Simulation summary

- Y<sub>3</sub>BCl<sub>3</sub> (110) surface (I4<sub>1</sub>32): DFT (r2SCAN) adsorption energy of whole H2 in r2SCAN -0.23 eV